Crystal; Space group; Case; Functional; Remark; Result
Ag2In; Fd-3m; -; hybrid DFT (HSE06); -; lowest ω_opt(Γ) (< 0 if imaginary) -46.18 cm-1
Pt₃Ag; Cmmm, No. 65; -; DFT (PBEsol); -; enthalpy of formation -0.01 eV per atom
MgPtPdAl; F-43m; -; hybrid DFT (HSE06); -; "elastic stiffness constant C44 75.59 GPa; ν_VRH 0.395"
AsGaO₂S; P4mm, No. 99; -; DFT (LDA); without LO-TO splitting; highest-frequency Γ mode without LO–TO splitting 614 cm-1
Pb₂MgS₂Se; I4/mmm, No. 139; -; DFT (PBEsol); -; "harmonic mean of the directional hole effective masses 0.358 m0; Voigt–Reuss–Hill shear modulus 21.58 GPa; isotropic Young's modulus in the Voigt–Reuss–Hill (VRH) scheme 57.41 GPa; elastic stiffness constant C11 97.84 GPa; elastic stiffness constant C12 52.02 GPa"
BeHgMg₂S₄; R3m, No. 160; -; B3LYP; -; atomic volume 22.0 Å^3/atom
V₄Ni; C2/m, No. 12; -3% biaxial strain in the (001) plane; DFT (PBEsol); -; lowest ω_opt(Γ) (< 0 if imaginary) 139.8 cm-1
Ga₃Al₂As₂Sb₃; R3m, No. 160; -; DD-RSH-CAM; -; calculated Eg^dir 0.856 eV